Heusler HfPd2Sn (Fm-3m), -0.8% biaxial strain in the (001) plane by HSE06 (remark: without LO-TO splitting) → highest zone-center phonon 147 cm⁻¹
Cs2RbTlPd2S4 (Cm), +1.12% shear strain between [001] and [010] by PBEsol (remark: without LO-TO splitting) → highest zone-center phonon 322 cm⁻¹
In2Ga5N7 (No. 119) by PBEsol (remark: without LO-TO splitting) → highest zone-center phonon 667 cm⁻¹
Ca2Mg2Au4AlGa (No. 21), -4.5% (010) biaxial strain, out-of-plane dimension fixed by PET-OMat-S (machine-learned potential) (remark: without LO-TO splitting) → highest zone-center phonon 347 cm⁻¹